Simulation summary

formula  system  method  remark  theoretical gap of the thin slab with its surface states (before the step) [eV]  highest occupied level of the slab (before the step, relative to vacuum) [eV]  lowest unoccupied level of the slab (before the step, relative to vacuum) [eV]  theoretical gap of the thin slab with its surface states (at the transition state) [eV]  theoretical gap of the thin slab with its surface states (after the step, with any gaseous product gone) [eV]  highest occupied level of the slab (after the step, with any gaseous product gone, relative to vacuum) [eV]
Si(111), with one H on each top Si atom  etch step (*Si)SiHCl2 + H2O(g) → *SiH + SiHCl2(OH)(g) (H2O breaking the last Si-Si back bond), 1.15 nm² cell  HSE06-D3(BJ)//r²SCAN+rVV10  its k-points omit Γ, so the gap may be too wide  1.85  -5.60  -3.74  1.85  1.85  -5.27